Simulation summary

Crystal	Space group	Case	Method	Result
SbTi3	Pm-3n	lead dopant on an antimony site, 1/8 substitution	DFT-PBE	electronic DOS in a window of about ±0.4 eV centered on the Fermi energy 1.506 states/eV per atom
CNNbTa(11-20) surface	R-3m	4.7 Å slab	DFT-PBEsol	mean distance to the closest neighbouring atom 2.138 Å; height difference between the highest and lowest nuclei in the film 3.183 Å; minimum interatomic distance 2.076 Å